Computed values

- ordered BaSb0.5As0.5 (space group Cm): rMS-RPBEl (remark: doubtful: it includes the strain energy of another functional's geometry) energy of mixing from BaSb and BaAs in the C2/m structure 21.23 meV/atom